{"formula": "aqueous [Al(H2O)6]³⁺ ion", "case": "octahedral, singlet", "xc": "B3LYP-D4/C-PCM with no outer waters", "bond length from Al to water [Å]": 1.902}